Simulation summary

Compound & Symmetry & System & Theory & Remark & Result \\
\hline
non-crystalline Na₂Si₂O₅ & - & reaction Na-O + H2 → Na-H + H-O of one molecule with one Na-O bond, at one 2.41 Å bond picked for a low transition state, with the attacked Na bonded to 4 O, and the leaving O to 1 Si and 4 Na at angles of 76°, 89°, 112° and 137° to the bond, at the transition state & r2SCAN+rVV10 & a learned potential made the glass; other bonds change too & imaginary wavenumber with the rest of the glass held still 389 cm-1; distance from the attacked Na to the leaving O 3.06 Å; distance from the attacked Na to the molecule's attacking H 2.12 Å; distance from the molecule's attacking H to the transferred H 2.71 Å; distance from the leaving O to the transferred H 0.96 Å \\
Pt/Mo(211) (single adatom) & - & - & RPBE & the same calculation in r2SCAN+rVV10 missed its lab check on barriers & hopping diffusion barrier in the easiest direction 0.326 eV; hopping diffusion barrier in the second easiest direction 0.915 eV; barrier for exchange with a surface atom 1.360 eV \\
cubic indium oxide & - & nitrogen replacing oxygen complexed with aluminum replacing indium, charge 0, spin 1/2, on the In site with 6 O at a mean 2.18 Å, about C1 symmetry, nucleus: In with 1 N at 2.16 Å and 5 O at 2.16 to 2.24 Å, 2.16 Å from the atom with the most spin & r2SCAN on HSE06 geometries & - & quadrupole coupling eQVzz/h of ¹¹⁵In -169 MHz; net spin on the atom (in its Voronoi cell) -0.007 electrons \\
CoSi₂ (cobalt disilicide) & Fm3̄m, no. 225 & fluorite phase, (110)[001] shear deformation with the remaining strain components free to relax & DFT (PBEsol) & not checked against measurements; in r2SCAN an instability sets in before the peak & engineering shear strain at the peak stress 33.2 % \\
a Si vacancy with added 2 H near the interface of nitrided SiO2 on 4H-SiC(11-20) & - & 2.2 Å into the 4H-SiC from interface 1 & HISS & one site in one model; a broken-symmetry spin state; not checked against measurements & binding energy (positive if bound) relative to 2 free H atoms (charge -1 before and after) 8.77 eV \\
bare Rh(111) & - & band of the symmetric Rh-C stretch of C bonded to O and three Rh (mixed with the motion of the slab's own bonds; one mode per cell) at the reacting site after the step Ni(CO)4 → Ni(CO)3* + CO*, 1.0 nm² cell & r2SCAN+rVV10 & not checked against measurements; the product may have lower forms & infrared intensity (per cell, field normal to the surface) 0.0 km/mol \\
supported Pt cluster (4 atoms) on clean TiO₂(110) in the rutile structure & - & lowest-energy non-flat-lying structure & r2SCAN+rVV10 & depends on the slab's thickness & shortest Pt-Pt distance within the cluster 2.48 Å; shortest distance to a surface O atom 2.08 Å; net Bader charge on the cluster 0.35 e; net Hirshfeld spin moment on the cluster 1.8 μB; adhesion energy against the free cluster frozen in this shape (positive if bound) 5.62 eV \\
SiO₂-on-silicon system with (001) substrate orientation & - & Si atom (bonded to 3 Si at 2.31 to 2.34 Å and 1 In at 2.52 Å; bonded to the added In; 5.2 Å into the Si from the interface) at In on Si's site with added H (charge 0; 3.2 Å into the Si from the interface) in a stack & PBEsol ΔSCF on HSE06 geometries & atoms' shifts narrowly missed their lab check; one small model of the interface; the frozen core made Si's shifts 12% too large in test molecules & core-level Si 2p binding-energy shift (relative to the mean line inside the Si without the defect) -0.36 eV; initial-state part of the Si 2p shift (relative to the mean line inside the Si without the defect) -0.32 eV; final-state (screening) part of the Si 2p shift (relative to the mean line inside the Si without the defect) -0.04 eV \\